1. In4N3As [P3m1], -2.4% uniaxial strain along [0001]: PET-OMat-S (machine-learned potential) E_strain 3.994 meV/atom, uniaxial stress (+ tensile, − compressive) -2.838 GPa